DFT results

| compound | space group | system | theory | remark | energy of formation [eV/atom] |
|---|---|---|---|---|---|
| Ga2AsSb | Aem2 | - | TM | doubtful: it includes the strain energy of another functional's geometry | -0.18 |
| Sn2VS6 | R-3 | - | r2SCAN+rVV10+SOC | doubtful: it includes the strain energy of another functional's geometry | -0.67 |
| Fe2CuInS4 | I-42m | - | MACE-MPA-0 (machine-learned potential) | - | -0.34 |
| In4CO4 | Cmc2_1 | - | PBEsol | - | -0.93 |
| In2Zn2S2Se3 | P-3m1 | - | HSE06+D3(BJ) | - | -0.67 |
| BaGa2B2O7 | R32 | - | PBEsol+D3(BJ) | doubtful: it includes the strain energy of another functional's geometry | -2.29 |
| RuVLiSi | F-43m | - | SG4 | - | -0.53 |
| ordered Mg0.25Hg0.5Zn0.25Te | Pmm2 | - | SCAN | doubtful: it includes the strain energy of another functional's geometry | -0.43 |
| CuAuLu2 | Pmc2_1 | - | BLYP | doubtful: it includes the strain energy of another functional's geometry | -0.60 |
| CuCoLa2Si4 | Amm2 | - | MACE-MPA-0 (machine-learned potential) | - | -0.70 |
| BiNiAuAg | P3m1 | - | PET-OMat-S (machine-learned potential) | - | 0.27 |
| Sn3TiS6Se2 | R-3m | - | LDA | doubtful: it includes the strain energy of another functional's geometry | -0.67 |
| Sc4SiGeS2 | P2/m | - | r2SCAN | - | -1.48 |
| Hg2Mg2Sr | I4/mmm | - | r2SCAN | - | -0.40 |
| ScNiNO | Pmmm | - | RPA@PBEsol | doubtful: it includes the strain energy of another functional's geometry | -1.57 |
| LaO3 | Cmcm | - | MACE-MPA-0 (machine-learned potential) | - | -2.32 |
| V3WS4Te4 | P-6m2 | - | r2SCAN+rVV10 | doubtful: it includes the strain energy of another functional's geometry | -0.62 |
| ScMnSi | P4/nmm | - | RPA@PBEsol | doubtful: it includes the strain energy of another functional's geometry | -0.62 |
| SrCuF6 | R-3m | - | MS-PBEl | doubtful: it includes the strain energy of another functional's geometry | -2.08 |
| InCd6Sb | I4/mmm | - | HSE06 | - | 0.06 |
| Ga7P2As3Sb2 | Cm | - | WC | - | -0.25 |
| Ni2WSi2 | I4/mmm | - | r2SCAN | - | -0.21 |
| Ag5ZrLu4 | P4/mmm | - | vdW-DF-cx | doubtful: it includes the strain energy of another functional's geometry | -0.24 |
| BiSnCu2 | P-3m1 | P-3m1-type order, 25% pairs of dissimilar atoms | PBEsol | - | 0.02 |